Calculated properties

NiCoSi2 (Pmc2_1), (0 1 0) surface, 11.5 Å thin film; DFT-r2SCAN; surface formation energy 3.24 J m-2
NiCaSi2 (P6_3/mmc), (11-20) surface, 3.8 Å thin film; DFT-r2SCAN; surface formation energy 1.26 J m-2
CuRuCaSi2 (I-4m2), (1 0 0) surface, 11.9 Å thin film; DFT-r2SCAN; surface formation energy 1.54 J m-2
Al2NiTi (Cmcm), (0 0 1) surface, 15.6 Å thin film; MACE-MPA-0 (machine-learned potential); surface formation energy 1.91 J m-2
Sr2PtSn6 (P-3m1), (0001) surface, 12.0 Å film; DFT-r2SCAN (remark: doubtful: the cells may differ in a second way, such as a distortion that only some of them made, so their differences needn't come from the stated change); surface formation energy 0.68 J m-2
Cu3Ag (P4/mmm), (1 1 0) surface, 3.8 Å thin film; HSE12 (remark: doubtful: it includes the strain energy of another functional's geometry); surface formation energy 1.19 J m-2
Ti2MoAl (P4/mmm), (110) surface, 9.1 Å film; MACE-MPA-0 (machine-learned potential); surface formation energy 2.00 J m-2
Pd2NbZr3 (P4/mmm), (1 0 1) surface, 12.7 Å thin film; DFT (LDA) (remark: doubtful: it includes the strain energy of another functional's geometry); surface formation energy 2.40 J m-2
Cu5Ag (Cmmm), (0 1 0) surface, 5.5 Å thin film; BEEF-vdW (remark: doubtful: it includes the strain energy of another functional's geometry); surface formation energy 1.44 J m-2
Ni7Nb6 mu phase, (10-11) surface, 12.4 Å thin film; vdW-DF2 (remark: doubtful: it includes the strain energy of another functional's geometry); surface formation energy 1.99 J m-2
Ca4Mg3 (R-3), (10-10) surface, 8.6 Å film; DFT-HSE06 (remark: doubtful: it includes the strain energy of another functional's geometry); surface formation energy 0.58 J m-2
LaSO (Cmce), (1 1 0) surface, 8.0 Å thin film; DFT-r2SCAN; surface formation energy 0.98 J m-2
VMo2B2 (P4/mbm), (101) surface, 9.6 Å film; DFT-r2SCAN; surface formation energy 3.65 J m-2
Al3PdSr (I4mm), (1 0 0) surface, 6.5 Å thin film; DFT-HSE06 (remark: doubtful: it includes the strain energy of another functional's geometry); surface formation energy 1.02 J m-2
Ti3Ag (P4/nmm), (100) surface, 7.2 Å film; HSE03 (remark: doubtful: it includes the strain energy of another functional's geometry); surface formation energy 1.84 J m-2
Mo2WNb3 (Cmmm), (1 0 0) surface, 6.8 Å thin film; r²SCAN+SOC (remark: doubtful: it includes the strain energy of another functional's geometry); surface formation energy 2.90 J m-2
Cd3Se2Te (Imm2), (0 1 0) surface, 13.2 Å thin film; bond-order (force field); surface formation energy 0.71 J m-2
Pd3Ag (Pm-3m), (111) surface, 11.3 Å film; rVV10 (remark: doubtful: it includes the strain energy of another functional's geometry); surface formation energy 1.42 J m-2
BiPdMg4 (C2/c), (0 0 1) surface, 10.5 Å thin film; DFT-HSE06 (remark: doubtful: it includes the strain energy of another functional's geometry); surface formation energy 0.77 J m-2
Zn2MgO3 (C222_1), (1 1 0) surface, 8.6 Å thin film; DFT-r2SCAN; surface formation energy 1.91 J m-2
TiZrSr2O6 (I4/m), (1 0 0) surface, 5.6 Å thin film; rigid-ion Morse (force field); surface formation energy 1.52 J m-2
ordered Sr0.5Ca0.5Ga (Amm2), (0 1 0) surface, 4.1 Å thin film; DFT-PBEsol; surface formation energy 0.65 J m-2
TaSmNaKO5 (P4/nmm), (1 0 0) surface, 5.7 Å thin film; DFT-PBEsol; surface formation energy 0.76 J m-2
Al3GaInP5 (R3m), (11-20) surface, 7.8 Å thin film; DFT (LDA) (remark: doubtful: it includes the strain energy of another functional's geometry); surface formation energy 1.00 J m-2